Q: What does DFT-r2SCAN give for Mn7Rh3 [Amm2]?
A: The formation energy is -0.37 eV atom⁻¹.

Q: What does DFT-HSE06 give for defect chalcopyrite Hg2SnSe4 [I-4]?
A: The calculated E_g is 1.09 eV.

Q: What does DFT (LDA) give for SrCoOSe [P63mc] (compare: mixture)?
A: The volume in the local-density approximation is 17.94 Å³/atom, the LDA formation energy is -1.551 eV atom⁻¹ and the largest magnetic moment on any atom from DFT-LDA is 1.61 μB.

Q: What does DFT-r2SCAN give for LaLuS3 [Cmcm]?
A: The optical dielectric constant calculated with r2SCAN is 6.63.

Q: What does DFT-HSE06 give for strontium fluoride iodide [P4/nmm]?
A: The calculated minimum direct band gap is 5.49 eV.

Task: estimate the DFT-r2SCAN result for ThTaN3 [R-3c].
Answer: formation energy -1.68 eV atom⁻¹

Task: estimate the DFT-HSE06 result for CuAl4As3S2 [I-4m2].
Answer: calculated E_g 2.10 eV

Q: What does DFT-HSE06 give for CsK2P [Fm-3m]?
A: The calculated minimum direct band gap is 2.10 eV.

Q: What does DFT-r2SCAN give for Y4Zn2Bi3 [P63/mmc]?
A: The maximum atomic magnetic moment μ_max is 0.09 μB, the volume magnetization μ_0M is 0.04 T, the Fermi-level spin polarization magnitude is 14 % and the energy by which FM order is favored over the best competing order is 25 meV per magnetic atom.

Q: What does DFT-r2SCAN give for Co2NbGe [Fm-3m]?
A: The volume is 13.1 Å³/atom.

Q: What does DFT-PBE give for V5C4P [P-6m2]?
A: The bulk modulus K is 266 GPa.

Q: What does TASK give for LiCuNbBr7 [C2/m]?
A: The calculated difference between the minimum direct gap and the fundamental gap with the TASK functional is 0.04 eV.

Task: estimate the r²SCAN+U result for NaYNiRuO6 [Pc].
Answer: volume 11.0 Å³/atom

Q: What does DFT-r2SCAN give for CuAu II?
A: The mass density is 14.88 g/cm³, the E_hull (compound itself excluded from the hull) is -4 meV atom⁻¹, the crystal binding energy relative to isolated atoms is 3.71 eV atom⁻¹ and the total DOS at the Fermi energy is 0.28 per eV per atom.
Measurements on CuAu (tetra-auricupride, P4/mmm) find a density of 15.03 g/cm³.

Q: What does r²SCAN+U give for NiCoPt2O6 [R3]?
A: The bulk modulus K is 197 GPa.

Task: estimate the DFT-r2SCAN result for K6Na5Al3H18 [Cmmm].
Answer: mass density 1.42 g/cm³, E_hull (compound itself excluded from the hull) 73 meV atom⁻¹ and crystal binding energy relative to isolated atoms 2.23 eV atom⁻¹

Q: What does DFT-r2SCAN give for LaRh2Ga [P63/mmc]?
A: The mass density is 8.84 g/cm³, the crystal binding energy relative to isolated atoms is 5.18 eV atom⁻¹ and the total DOS at the Fermi energy is 0.52 per eV per atom.

Task: estimate the DFT-r2SCAN result for Na2CdGe [Cmcm].
Answer: volume 25.4 Å³/atom

Task: estimate the DFT-r2SCAN result for Ho2MgO4 [C2/m].
Answer: formation energy -3.52 eV atom⁻¹

Task: estimate the r²SCAN+U+rVV10 result for Mn2CrBr2Cl4 [P21/c].
Answer: mass density 3.67 g/cm³

Q: What does DFT-r2SCAN give for CsPb2F6 [Fm-3m]?
A: The volume is 22.3 Å³/atom.

Task: estimate the r²SCAN+rVV10 result for Tl2Sn2S5 [C2/c].
Answer: shear modulus of elasticity 15 GPa and Young's modulus 40 GPa

Q: What does DFT-r2SCAN give for Y11Mg2Ni6 [Cm]?
A: The mass density is 4.99 g/cm³, the E_hull (compound itself excluded from the hull) is 37 meV atom⁻¹, the crystal binding energy relative to isolated atoms is 4.27 eV atom⁻¹ and the total DOS at the Fermi energy is 1.10 per eV per atom.

Q: What does DFT-HSE06 give for K2Pb2O3 [I213]?
A: The calculated E_g is 2.34 eV.